Ba2Pd6SbP (R-3m, no. 166) / DFT (r2SCAN) / unscreened plasma energy of the conduction electrons 2.78 eV / smallest principal value of unscreened ħω_p 2.27 eV / energy of the lowest-lying plasmon 9.77 eV / fraction of incident sunlight absorbed by an opaque specimen 52 % / luminous transmittance T_lum for a 10 nm thin film 30 % / hyperbolic bandwidth 0.00 eV
Sc2Au8Ga (Immm) / DFT (r2SCAN) / unscreened plasma energy of the conduction electrons 4.63 eV / smallest principal value of unscreened ħω_p 3.10 eV / energy of the lowest-lying plasmon 11.57 eV / −Re(ε)/Im(ε) at a wavelength of 633 nm 0.41 / fraction of incident sunlight absorbed by an opaque specimen 36 % / luminous transmittance T_lum for a 10 nm thin film 24 %